Calculated properties

| compound | case | method | remark | mean La–X distance (X = bonded atom) [Å] | CN_eff(La) | mean Sc–X distance (X = bonded atom) [Å] | CN_eff(Sc) |
|---|---|---|---|---|---|---|---|
| hexagonal 4H-LaScO3 | P31c symmetry, under stress-free conditions | r²SCAN+rVV10 | not checked against measurements; the 4H hexagonal cell's phonons weren't tested | 2.456 | 5.6 | 2.095 | 5.8 |